[r2SCAN+rVV10] BiMgO₂Cl (space group P4mm): mass density = 5.63 g/cm3, cohesion energy = 4.31 eV/atom
[r2SCAN+U] NiIn₂GaO₆ (space group Amm2): mass density = 6.63 g/cm3
[r2SCAN] ZnThTa₂O₈ (space group P2): mass density = 8.58 g/cm3, cohesion energy = 6.92 eV/atom
[r2SCAN+rVV10] RbBe2F5 (space group R3): mass density = 2.91 g/cm3, energy relative to competing phases = 33 meV/atom, cohesion energy = 5.06 eV/atom
[r2SCAN] CsCuThSe₃ (space group Cmcm): mass density = 5.92 g/cm3, energy relative to competing phases = -93 meV/atom, cohesion energy = 4.59 eV/atom
[PBE] Zr3Ta2ReSi3 (space group P4/nmm): mass density = 9.38 g/cm3, energy relative to competing phases = 85 meV/atom, cohesion energy = 6.93 eV/atom, DOS at the Fermi level = 0.56 per eV per atom
[r2SCAN] MoFe₃Si₆ (space group P-4c2): mass density = 5.58 g/cm3, cohesion energy = 4.87 eV/atom, DOS at the Fermi level = 0.36 per eV per atom
[r2SCAN] RhAsS (space group F-43m): mass density = 6.81 g/cm3, energy relative to competing phases = 509 meV/atom, cohesion energy = 3.99 eV/atom, DOS at the Fermi level = 0.18 per eV per atom; vs measured: RhAsS (pyrite type, Pa-3): density 7.22 g/cm³ (298 K, X-ray density)
[r2SCAN] SrBeAsF (space group P4/nmm): mass density = 4.56 g/cm3, cohesion energy = 4.43 eV/atom
[r2SCAN] NdCu2Ga6 (space group P4/mmm): mass density = 7.35 g/cm3, energy relative to competing phases = 153 meV/atom, DOS at the Fermi level = 0.30 per eV per atom
[r2SCAN] K2MnSiSe4 (space group I-42m): mass density = 3.73 g/cm3, cohesion energy = 3.55 eV/atom
[PBE] Sc₂HfCuP₃ (space group P-6m2): mass density = 5.94 g/cm3, energy relative to competing phases = 43 meV/atom, cohesion energy = 5.29 eV/atom, DOS at the Fermi level = 0.15 per eV per atom
[r2SCAN+rVV10] zinc aluminum telluride (space group C2/m): mass density = 4.74 g/cm3, energy relative to competing phases = 75 meV/atom, cohesion energy = 3.22 eV/atom; vs measured: ZnAl2Te4 (phase not stated): density 4.95 g/cm³ (structure assignment uncertain)
[r2SCAN] Th₂Pt₅In₄ (space group R3m): mass density = 13.15 g/cm3, energy relative to competing phases = 25 meV/atom, cohesion energy = 5.46 eV/atom, DOS at the Fermi level = 0.49 per eV per atom
[r2SCAN] TaCoOsBe (space group F-43m): mass density = 14.14 g/cm3, cohesion energy = 6.39 eV/atom, DOS at the Fermi level = 0.04 per eV per atom
[r2SCAN] Cr2BeB3 (space group P63/mmc): mass density = 5.46 g/cm3, energy relative to competing phases = 227 meV/atom, cohesion energy = 4.99 eV/atom, DOS at the Fermi level = 0.43 per eV per atom
[r2SCAN] MgSiF6 (space group P312): mass density = 3.37 g/cm3, energy relative to competing phases = 32 meV/atom, cohesion energy = 5.04 eV/atom
[r2SCAN] K₂B₂S₃O₁₃ (space group R32): mass density = 2.32 g/cm3, energy relative to competing phases = 55 meV/atom, cohesion energy = 4.84 eV/atom
[r2SCAN+U] MnFeO₃ (space group C2): mass density = 5.19 g/cm3, energy relative to competing phases = 45 meV/atom; vs measured: MnFeO3 (bixbyite, Ia-3): density 4.945 g/cm³
[r2SCAN] CsIrF₆ (space group R-3): mass density = 5.16 g/cm3, energy relative to competing phases = -71 meV/atom, cohesion energy = 3.80 eV/atom
[r2SCAN] SrGaO(BO3) (space group P-6): mass density = 4.66 g/cm3, energy relative to competing phases = 35 meV/atom, cohesion energy = 5.83 eV/atom
[r2SCAN] wurtzite manganese monotelluride (space group P6₃mc): mass density = 4.81 g/cm3, energy relative to competing phases = 25 meV/atom, cohesion energy = 3.33 eV/atom; vs measured: MnTe (P63/mmc): cohesive energy 585 kJ/mol, or 3.03 eV per atom (heats of formation); MnTe (hexagonal, P63/mmc): density 6 g/cm³ (298 K)
[r2SCAN] δ-zirconium(II) hydride: mass density = 5.61 g/cm3, energy relative to competing phases = 10 meV/atom, DOS at the Fermi level = 0.51 per eV per atom; vs measured: ZrH2 (I4/mmm): density 5.6 g/cm³ (298 K)
[r2SCAN+U] vanadium trichloride (space group P-1): mass density = 2.65 g/cm3, energy relative to competing phases = -66 meV/atom; vs measured: VCl3 (R-3): density 2.82 g/cm³ (293 K, pyknometry)
[r2SCAN+rVV10] Cs₇Fe₄Te₈ (space group R3m): mass density = 4.65 g/cm3, energy relative to competing phases = -17 meV/atom, cohesion energy = 3.24 eV/atom
[optB86b-vdW] ilmenite sodium metaantimonate (space group R-3): mass density = 4.84 g/cm3, energy relative to competing phases = -85 meV/atom; vs measured: density 4.8 g/cm³ (powder, commercial grade, about 95% pure)
[r2SCAN] BaYCuSe3 (space group Cmcm): mass density = 5.62 g/cm3, energy relative to competing phases = -60 meV/atom, cohesion energy = 4.79 eV/atom
[r2SCAN] HfFeNi2B2 (space group Cmmm): mass density = 10.05 g/cm3, energy relative to competing phases = 147 meV/atom, cohesion energy = 5.90 eV/atom, DOS at the Fermi level = 0.43 per eV per atom
[PBE] NpPd₂Ge₂ (space group I4/mmm): mass density = 10.56 g/cm3, energy relative to competing phases = -17 meV/atom, cohesion energy = 4.47 eV/atom, DOS at the Fermi level = 1.08 per eV per atom
[r2SCAN] KCrTe (space group P4/nmm): mass density = 4.10 g/cm3, energy relative to competing phases = 133 meV/atom, cohesion energy = 2.84 eV/atom
[r2SCAN] NbFeAs (space group Pnma): mass density = 8.44 g/cm3, energy relative to competing phases = 135 meV/atom, cohesion energy = 5.05 eV/atom, DOS at the Fermi level = 0.55 per eV per atom
[r2SCAN+rVV10] Ca(H₂PO₄)₂·H₂O (space group P-1): mass density = 2.29 g/cm3, energy relative to competing phases = 0 meV/atom, cohesion energy = 4.66 eV/atom; vs measured: density 2.2 g/cm³ (298 K)